Computed values

GaAs (gallium(III) arsenide), As(Ga)–V(Ga), charge -1, atom: Ga with 4 As at 2.42 to 2.48 Å, 3.9 Å from the defect; DFT (r2SCAN); Ga Bader charge q (ground state): 0.64 e; Bader charge difference Δq of Ga (defective minus pristine crystal): -0.03 e
polar Pca2₁ phase of HfO2 with 3.12 cat.% Ba and compensating vacancies on 1.56% of O sites, film orientation (001), biaxial strain -3%, one Hf31BaO63 SQS, switching path: uniform, via Pbcm, oxygen through the cation planes; DFT (r2SCAN) (remark: the same calculation in r2SCAN+rVV10 missed its lab check; real films switch at far lower fields); intrinsic Ec from the steepest slope of the path (forward): 21.6 MV/cm; intrinsic switching field from the maximum slope of the energy path, backward: 19.4 MV/cm
amorphous In-Zn oxide (In:Zn = 1:3), O atom (bonded to 3 In and 1 Zn; 3.97 Å from the defect) at interstitial H (charge -1; as H on metal; nearest metals Zn at 1.6 Å, Zn at 1.7 Å, In at 2.7 Å, Zn at 2.7 Å and In at 2.8 Å); LAK on r2SCAN geometries (remark: such values missed their lab check; a learned potential made the glass; usually not the lowest form at this charge); C_Q(¹⁷O): 3.54 MHz
aniline adsorbed on bare cubic TaN(100), distorted, molecularly adsorbed at 0.65 per nm²; rev-vdW-DF2 (remark: the thin slab distorts; the surface is metastable, as it has a lower form); shortest bond from adsorbate C to surface Ta: 2.38 Å
isolated system of one neutral titanium atom and one neutral osmium atom, lowest state found, E(AB) − E(A) − E(B); scalar-relativistic CCSD(T) (remark: not checked against measurements; lacks spin-orbit coupling, which matters here); V(r = 1 Å): 126.8 eV; V(r = 1.1 Å): 73.61 eV; V(r = 1.2 Å): 41.16 eV; V(r = 1.3 Å): 21.22 eV; V(r = 1.4 Å): 9.165 eV; V(r = 1.5 Å): 2.116 eV
Pt5AgSi (No. 123); DFT (r2SCAN) (remark: not checked against measurements); electron-phonon mass enhancement parameter λ: 0.433; transport electron-phonon coupling constant λtr along a: 0.415; λtr,c: 0.446; logarithmic mean phonon energy, ω_log: 10.7 meV
H-passivated Ge(100)-2×1 surface with H–Ge–Ge–H dimers, ordered monolayer of the alkyne C8H6 (Ge-H* + R-C≡CH → Ge-CH=CHR*, R = phenyl), coverage 3.13 molecules nm⁻², 2 per surface cell; optB88-vdW on rev-vdW-DF2 geometries (remark: this kind of calculation missed its lab check; such changes were mostly too negative); coating-induced vacuum level shift without band bending: -0.79 eV
N interstitial at the coincidence-lattice interface between Al3Sc(111) and Ti-terminated TiN(111), interfacial solute density of one atom per 0.87 nm², 1:4 surface cells in coincidence at 0°, TiN side strained by -3.4% and -3.4%; DFT (r2SCAN) (remark: not checked against measurements; an idealized interface, with no sites tried inside the TiN; the conductor would break within itself first); surface segregation energy of an interstitial solute from bulk Al3Sc onto the Al3Sc fracture surface (< 0 when bound): -0.71 eV
second intermediate state on the reaction path for In–P bond rupture by HBr in water-solvated InCl2(H2O)-PH2 (cluster model for InP), 3 further explicit waters, etchant at 1 mol/L, its parts already together, a path on which the metal first binds the new group; at this point: with the bond whole and a new group other than water on the metal; ωB97M-V/SMD//B3LYP-D4; Wiberg bond index (WBI) for the In-P bond to the departing group: 0.46; intrinsic atomic orbital (IAO) charge on the In center: 1.06 e; partial charge on the leaving phosphorus from intrinsic atomic orbital analysis: 0.21 e; Wiberg bond index of the newly formed In–Br bond: 0.66
amorphous WO3 with an OH density of 4.1 nm⁻², as a model of native W oxide, reaction pyridine → C5H4N* + H* (by C-H scission), simulation cell cross-section 1.46 nm²; r2SCAN+rVV10 (remark: one patch of a glass that a learned potential made); Bader partial charge on the reacting O atom in the transition-state structure: -1.19 e; Bader partial charge on the reacting W atom in the transition-state structure: 2.94 e; Bader partial charge on the reacting C atom in the transition-state structure: 0.23 e; Bader partial charge on the reacting H atom in the transition-state structure: 0.48 e
α-cristobalite SiO2(101) with single silanols (one OH per surface Si) at 4.9 per nm², reaction O-Si(nPr)(OMe)2* + H2O → O-Si(nPr)(OH)(OMe)* + MeOH (co-reactant's ligand exchange; following O-H* + Si(nPr)(OMe)3 → O-Si(nPr)(OMe)2* + MeOH; the grafted Si is bonded to one O of the surface), periodic surface cell, 1.63 nm²; ωB97M-V//r2SCAN+rVV10 with a CCSD(T) cluster correction (remark: not checked against measurements); adsorption energy before reaction (negative if bound): -0.66 eV; E_rxn (separated products vs. separated reactants): 0.19 eV; energy of the adsorbed products relative to the separated reactants, before desorption: -0.39 eV; energy cost of desorbing the gaseous product from the surface: 0.58 eV
Al_Hf–V_O pair at the 180° domain wall lying in the (110) plane of the polar o-phase (Pca2₁) of Hf0.5Zr0.5O2, with the tetragonal pattern reversed and the polar layers in register, cations ordered in planes that alternate along c, charge +1, defect at (0, 0, 0) and (0.25, -0.25, 0.25) of the non-polar parent's cell, 3-fold O site, one defect per 74 Å² of wall, wall moving with oxygen crossing the cation plane; r2SCAN on r2SCAN+rVV10 geometries (remark: not checked against measurements; depends on the cell's width); domain-wall propagation barrier in the absence of the defect, at equal wall area: 0.262 eV
Ti_6 cluster on monolayer WSe2, most stable 3D or vertical isomer; r2SCAN+rVV10 (remark: the program warned about an electronic state); shortest intracluster Ti–Ti distance: 2.41 Å; shortest adsorbate–Se(surface) distance: 2.45 Å; total Bader charge of the cluster: 2.69 e; cluster-projected net spin moment, Hirshfeld scheme: 1.5 μ_B; metal–support adhesion energy of the whole cluster, with the free cluster held in its adsorbed shape (positive if bound): 5.12 eV
aqueous oxidation of the Si-Si bond of SiF-Si under the dimer of a nine-atom cage cut from Si(100) and capped with H (a cluster model of silicon) by peracetic acid, explicit solvation by 3 extra waters, 1 molar etchant, oxidation in more than one elementary step; ωB97M-V/SMD//B3LYP-D4 (remark: this method missed its lab check); gas-phase ΔEel part of the activation Gibbs energy at 25 °C: 65.6 kJ/mol; continuum solvation contribution to the Gibbs energy of activation at 25 °C: -46.7 kJ/mol; ZPE contribution to ΔG‡ at 25 °C: -0.1 kJ/mol; thermal enthalpy term in the activation free energy at 25 °C: 1.2 kJ/mol; entropic barrier −TΔS‡ at 25 °C: 54.1 kJ/mol
Ru(0001)/B/Ru(0001) sandwich (hcp Ru, 7 B atoms per nm²), listed in order from bottom to top, close-packed rows aligned in plane; RPBE (remark: the same calculation in r2SCAN missed its lab check; an idealized interface); work of separation at the weakest cut: 4.41 J/m²
disordered RuO2 layer on Ru(0001), with 3.8 OH per nm² (a model of ruthenium's native oxide), HfCl4 adsorbed on a full inhibitor layer of acetic acid (bound by AcOH + OH* → C2H3O2* + H2O; 3.8 per nm²), 1.57 nm² cell; transition-state theory on r2SCAN+rVV10 (remark: not checked against measurements; one patch of a glass that a learned potential made; with estimated vibrations); Arrhenius activation energy for molecular desorption (250 °C): 2.02 eV; log10 of the pre-exponential for desorption of the adsorbed molecule without reaction, in s⁻¹, at 250 °C: 18.7; log10 of the rate coefficient for molecular desorption in s⁻¹ at 150 °C: -5.4; log10 of the rate coefficient for molecular desorption in s⁻¹ at 250 °C: -0.7; log10 of the rate coefficient for molecular desorption in s⁻¹ at 350 °C: 2.4
one F atom replacing one O atom in amorphous In-Ga-Zn oxide (In:Ga:Zn atomic ratio 3:1:2), on a threefold-coordinated O site with In neighbors at 2.03, 2.05 and 2.08 Å in the pristine host; HISS (remark: a learned potential made the glass; not checked against measurements; one site in one model); transition level (1+/1−) below Ec: -0.70 eV
bare monoclinic HfO2(-111), one impact of a neutral 25 eV Cl atom, incident along the normal, aimed at a point 0.1 Å from the highest Hf atom, on a line that passes 1.69 Å from O at the top and 0.10 Å from Hf 0.9 Å below the top, slab at 0 K; r2SCAN molecular dynamics (remark: one trajectory, not a mean); deepest penetration of the chlorine projectile beneath the uppermost slab atom (negative if it stays above that atom): -0.56 Å; minimum projectile–Hf distance along the trajectory: 1.51 Å; minimum projectile–O distance along the trajectory: 1.86 Å; largest kinetic energy acquired by a recoiling O atom of the target: 1.90 eV; largest kinetic energy acquired by a recoiling Hf atom of the target: 11.72 eV
amorphous phase of HfSiO4, reaction Si-O + H2 → Si-H + H-O of one molecule with one Si-O bond, at a representative 1.65 Å Si–O bond, with the attacked Si coordinated by 4 O, and the leaving O by 1 Si and 2 Hf at 95° and 127° to that bond; r2SCAN on r2SCAN+rVV10 geometries (remark: barely checked against measurements; a learned potential made the glass; other bonds change too; probably about 0.2 eV too low, to judge by coupled cluster on molecules; the search is unsure in glasses with a metal; a higher saddle may lie on the way); relative TS energy ΔETS (w.r.t. the gas-phase reactant and guest-free glass): 2.70 eV; ETS − E(lowest state of the molecule beside the bond): 2.67 eV
C solute at an interstitial site of the Σ27 (1 -4 1)/(-11 -4 5) asymmetric boundary in fcc Rh, 35.4°, MLIP stability rank 16/129 (rank 1 most stable), solute coverage 1.09 atoms/nm²; DFT (r2SCAN) (remark: not checked against measurements); segregation energy E_seg, referenced to the lowest-energy site in bulk Rh (negative means segregation is favorable): -0.71 eV
6-atom Ru cluster on CH3-terminated Si(111), with one CH3 per top-layer Si atom, lowest-energy structure found, unreacted with the surface; rev-vdW-DF2 (remark: the same calculation in r2SCAN+rVV10 missed its lab check; a much lower form may have been missed; rests on an intact structure that is metastable against reacting with the surface); E_frag (4 + 2 atoms, fragments adsorbed): 6.08 eV
w-ZnO, biaxially strained (-1%) (0001) film, monodomain state; DFT (r2SCAN) (remark: not checked against measurements); stiffness coefficient C11: 212 GPa; stiffness coefficient C12: 133 GPa; stiffness coefficient C13: 118 GPa; stiffness coefficient C33: 242 GPa; stiffness coefficient C44: 36 GPa
the gas-phase reaction GeCl3(OEt) → GeCl3 + OEt; ωB97M(2)//PBE0-D3(BJ) (remark: not checked against measurements); bond dissociation enthalpy, ΔH_298: 369.4 kJ/mol
one N atom replacing one O atom in amorphous In-Ga-Zn oxide (In:Ga:Zn atomic ratio 4:2:3), EF = E_CBM, chemical potentials from ½N2 and ½O2, O site with bonds of 1.88 Å to Ga, 2.05 and 2.06 Å to Zn and 2.41 Å to In before substitution; DFT (r2SCAN) (remark: a learned potential made the glass; not checked against measurements, and a related check on crystals missed; a single hole may be bound too weakly; one site in one model); E^f (q = 0): 4.55 eV